Computed values

pristine (110) face of NiAl, ordered monolayer of the phosphonic acid C4H11O3P (R-PO(OH)2 → RPO3* + H2, R = butyl) by r2SCAN+rVV10 on rev-vdW-DF2 geometries (remark: not checked against measurements; a small difference, which magnifies errors; at one density or more, the molecules pull a cation off the surface, and may etch it) → reaction energy per added molecule (on going from 3.46 to 4.33 per nm², negative if favourable) 0.6 eV
adsorbate-free β-phase Ga2O3(010), ordered monolayer of the phosphonic acid C8H19O3P (R-PO(OH)2 → RPO3H* + H*, R = octyl, H* on a surface anion) by rev-vdW-DF2 (remark: not checked against measurements; the uncoated surface has a lower, rebuilt form; a small difference, which magnifies errors; at one density or more, protons moved, so the layer isn't quite the equation's product; at one density or more, includes a rearrangement of the surface) → reaction energy per added molecule (on going from 1.46 to 2.91 per nm², negative if favourable) -3.6 eV, reaction energy per added molecule (on going from 2.91 to 4.37 per nm², negative if favourable) -2.7 eV
bare α-Al2O3(1-102), ordered monolayer of the amine C18H39N (R-NH2 → RNH2*, R = octadecyl) by r2SCAN+rVV10 on rev-vdW-DF2 geometries (remark: not checked against measurements; a small difference, which magnifies errors) → reaction energy per added molecule (on going from 2.74 to 4.11 per nm², negative if favourable) -3.7 eV
pristine (110) face of RuAl, ordered monolayer of the amine C10H6F17N (R-NH2 → RNH2*, R = 1H,1H,2H,2H-perfluorodecyl) by BEEF-vdW on rev-vdW-DF2 geometries (remark: not checked against measurements; r2SCAN+rVV10's magnetism here may be an artefact; a small difference, which magnifies errors) → reaction energy per added molecule (on going from 2.28 to 2.66 per nm², negative if favourable) -1.5 eV, reaction energy per added molecule (on going from 2.66 to 3.19 per nm², negative if favourable) -1.1 eV
bare rutile TiO2(110), ordered monolayer of the thiol C11H24OS (R-SH → RS* + H*, R = 11-hydroxyundecyl, H* on a surface anion) by r2SCAN+rVV10 on rev-vdW-DF2 geometries (remark: not checked against measurements; sensitive to the slab's thickness; a small difference, which magnifies errors; at one density or more, not every molecule is bonded to the surface; at one density or more, protons moved, so the layer isn't quite the equation's product) → reaction energy per added molecule (on going from 3.49 to 5.23 per nm², negative if favourable) -1.1 eV
pristine (10-10) face of AlN, ordered monolayer of the phosphonic acid C7H9O3P (R-PO(OH)2 → RPO3H* + H*, R = benzyl, H* on a surface anion) by optB88-vdW on rev-vdW-DF2 geometries (remark: not checked against measurements; a small difference, which magnifies errors; at one density or more, protons moved, so the layer isn't quite the equation's product) → reaction energy per added molecule (on going from 2.59 to 3.24 per nm², negative if favourable) -7.0 eV
bare CoSi2(111), ending in a Si-Co-Si trilayer, ordered monolayer of the carboxylic acid C5H10O2 (R-COOH → RCOO* + ½ H2, R = butyl) by r2SCAN+rVV10 on rev-vdW-DF2 geometries (remark: not checked against measurements; a small difference, which magnifies errors; at one density or more, includes a rearrangement of the surface) → reaction energy per added molecule (on going from 4.10 to 5.47 per nm², negative if favourable) 0.1 eV
pristine (110) face of RuO2, ordered monolayer of the alcohol C8H18O (R-OH → RO* + H*, R = octyl, H* on a surface anion) by rev-vdW-DF2 (remark: not checked against measurements; r2SCAN+rVV10's magnetism here may be an artefact; a small difference, which magnifies errors; at one density or more, without spin, though the layer may be magnetic) → reaction energy per added molecule (on going from 2.55 to 3.40 per nm², negative if favourable) -1.7 eV
bare Cu(110), ordered monolayer of the phosphonic acid C12H27O3P (R-PO(OH)2 → RPO3H* + ½ H2, R = dodecyl) by rev-vdW-DF2 (remark: not checked against measurements; a thicker slab binds a little more weakly; a small difference, which magnifies errors) → reaction energy per added molecule (on going from 3.19 to 3.72 per nm², negative if favourable) -3.7 eV, reaction energy per added molecule (on going from 3.72 to 4.46 per nm², negative if favourable) -3.3 eV
pristine (10-10) face of GaN, ordered monolayer of the carboxylic acid C12H22O2 (R-COOH → RCOO* + H*, R = undec-10-enyl, H* on a surface anion) by r2SCAN+rVV10 on rev-vdW-DF2 geometries (remark: not checked against measurements; a small difference, which magnifies errors) → reaction energy per added molecule (on going from 2.43 to 3.04 per nm², negative if favourable) -4.7 eV, reaction energy per added molecule (on going from 3.04 to 4.06 per nm², negative if favourable) -3.0 eV
bare Al(111), ordered monolayer of the carboxylic acid C7H5F9O2 (R-COOH → RCOO* + ½ H2, R = 1H,1H,2H,2H-perfluorohexyl) by r2SCAN+rVV10 on rev-vdW-DF2 geometries (remark: not checked against measurements; a thicker slab binds a little more weakly; a small difference, which magnifies errors) → reaction energy per added molecule (on going from 2.42 to 2.90 per nm², negative if favourable) -2.1 eV, reaction energy per added molecule (on going from 2.90 to 3.63 per nm², negative if favourable) -2.8 eV
bare Au(111), ordered monolayer of the phosphonic acid C4H11O3P (R-PO(OH)2 → RPO3* + H2, R = butyl) by r2SCAN+rVV10 on rev-vdW-DF2 geometries (remark: not checked against measurements; without the herringbone reconstruction; a small difference, which magnifies errors) → reaction energy per added molecule (on going from 3.43 to 3.92 per nm², negative if favourable) 1.6 eV, reaction energy per added molecule (on going from 3.92 to 4.58 per nm², negative if favourable) 1.4 eV